- HfZrO4 (Pc), N_O defect, polar orthorhombic phase, Hf and Zr in alternate (001) planes, charge +1, on the O site with 2 Hf at 2.04 to 2.13 Å and 1 Zr at 2.17 Å, atom: Hf with 6 O at 2.03 to 2.18 Å and 1 N at 2.20 Å, 2.2 Å from the defect: r2SCAN ΔSCF (remark: such values missed their lab check, which had only other elements; the frozen core may make Hf's shifts 10 to 20% too large) core-level Hf 4f binding-energy shift (relative to the perfect crystal) -0.15 eV, initial-state part of the Hf 4f shift (relative to the perfect crystal) -0.11 eV, final-state (screening) part of the Hf 4f shift (relative to the perfect crystal) -0.04 eV
- amorphous HfO2 capped with amorphous La2O3, Hf atom (bonded to 6 O at 1.96 to 2.42 Å; 0.4 Å into the amorphous La2O3 from the interface) in a stack: r2SCAN ΔSCF on HSE06 geometries (remark: atoms' shifts narrowly missed their lab check; one small model of the interface; the frozen core made Hf's shifts 21% too large in test molecules; includes this model's interface dipole) core-level Hf 4f binding-energy shift (relative to the mean line inside the amorphous HfO2) -0.81 eV
- amorphous Al2O3 capped with amorphous HfO2, Hf atom (bonded to 6 O at 1.93 to 2.23 Å; 5.9 Å into the amorphous HfO2 from the interface) in a stack: r2SCAN ΔSCF on HSE06 geometries (remark: atoms' shifts narrowly missed their lab check; one small model of the interface; the frozen core made Hf's shifts 21% too large in test molecules) core-level Hf 4f binding-energy shift (relative to the mean line inside the amorphous HfO2) -0.31 eV
- TiN(001)/amorphous HfO2/TiN(001), Hf atom (bonded to 5 O at 2.05 to 2.48 Å and 1 N at 2.33 Å; 1.8 Å from the defect's centre; 2.4 Å into the amorphous HfO2 from the electrode's outer plane) at an O vacancy (2.0 Å into the amorphous HfO2 from the electrode's outer plane) in a stack: LAK ΔSCF on r2SCAN geometries (remark: atoms' shifts narrowly missed their lab check; one small model of the interface; the stack has a lower, rebuilt form; without the defect, a final state screened by an electron from the metal, up to 1 eV under the poorly screened one; the frozen core made Hf's shifts 21% too large in test molecules) core-level Hf 4f binding-energy shift (relative to the same atom without the defect) -0.90 eV